Computed values

r2SCAN meta-GGA predicts that the (011) facet of orthorhombic strontium aluminum oxide (Sr₂Al₆O₁₁) [Pnnm] (remark: may be polar) has a γ_surf of 1.84 J/m².

r2SCAN meta-GGA gives the (301) surface of Li8Cd [I4/mmm] a γ_surf of 0.56 J/m².

r2SCAN meta-GGA gives the (001) surface of La3IrSn [Pnma] a γ_surf of 0.77 J/m².

r2SCAN+rVV10 predicts that the monoclinic Ag₂CdGeTeSe₃(111) surface [Cm] has a γ_surf of 0.42 J/m².